Computed values

formula  symmetry  system  method  remark  surface energy [J/m2]
(11-20)-oriented trigonal Mg3SSe2 surface  #156  film thickness 6.2 Å  rSCAN  doubtful: it includes the strain energy of another functional's geometry  0.6